{"formula": "isolated slab with 8 metal-atom layers built from bulk P21/c HfO2 in the (-101) orientation", "case": "adsorbate density 5 H2O/35 Å² on each face", "xc": "one-shot HSE06 on r²SCAN+rVV10 orbitals and geometries", "remark": "the same calculation in r2SCAN+rVV10 missed its lab check", "γ_surf (mean of both faces, relative to the crystal and free H2O at 0 K) [J/m2]": -0.6, "integral adsorption energy per H2O, starting from the uncovered film (negative for exothermic uptake) [eV]": -0.897}